When Ir3In2Al (space group P4/mmm, #123) (+3.6% biaxial strain in the (001) plane) is calculated with LDA, the calculated band gap is 0.00 eV. We ran PBEsol on SrCu3O4 (space group Cmmm, #65) (-1.5% uniaxial strain along [010], other dimensions held) and found that its density of states within about 0.2 eV of the Fermi level is 0.318 states/eV per atom, its spin polarisation near the Fermi level is -0.59 % and its largest spin moment on one atom is 0.156 μB. We ran PBEsol on B5N2PAs2 (space group Cm) and found that its hole mass (harmonic mean over directions) is 0.305 m_e. When Al2PAs (space group Pmc2_1, #26) (at 2 GPa) is calculated with PBEsol (remark: without LO-TO splitting), the top optical phonon is 437 cm⁻¹. We ran PBEsol on TiNb2GaC3 (space group R3m, #160) and found that its energy of formation is -0.11 eV per atom. We ran PBEsol on AlTaO4 (space group Cmmm, #65) and found that its elastic Debye temperature is 628.1 K. When Sr2BiSbO6 (space group R-3) is calculated with PBEsol (remark: without LO-TO splitting), the top optical phonon is 655 cm⁻¹. We ran HSE06 on ScHfS (space group P4/nmm, #129) and found that its density of states within about 0.2 eV of the Fermi level is 0.531 states/eV per atom. Experimentally, AgAlS2 (chalcopyrite, I-42d) at ambient pressure has a refractive index of 2.3. When chalcopyrite AgAlS2 (space group I-42d, #122) (at 1.5 GPa) is calculated with AM05, the lowest optical phonon at the zone centre (negative if imaginary) is 33.06 cm⁻¹, the mean electronic relative permittivity is 6.007, the long-wavelength refractive index (mean over directions) is 2.451 and the birefringence (extraordinary less ordinary index) is -0.070. When NaNiTiS4 (space group Cm, #8) (at 2.5 GPa) is calculated with r2SCAN, the volume is 18.5 Å³ per atom. We ran HSE06 on TiPtAu (space group P4/nmm, #129) (remark: without LO-TO splitting) and found that its top optical phonon is 274 cm⁻¹. We ran PBEsol on Sc2O2S (space group C2/c) and found that its mean distance from the Sc site to its 3 nearest neighbours is 2.081 Å. When CoNi2Ga (space group P4/mmm) (-1% uniaxial strain along [001]) is calculated with PBEsol+SOC, the density of states within about 0.2 eV of the Fermi level is 1.220 states/eV per atom, the largest spin moment on one atom is 1.337 μB and the largest orbital moment on one atom, in size is 0.106 μB. We ran HISS+SOC on CsNaCdO2 (space group C2/m) and found that its calculated band gap is 3.18 eV. We ran PET-MAD-S 1.6 (machine-learned potential) on Be2CdSe2Te (space group Cmc2_1, #36) and found that its volume is 22.1 Å³ per atom. We ran PBEsol on Al3NP2 (space group P6_3mc, #186) (at 7.5 GPa) and found that its volume is 15.7 Å³ per atom.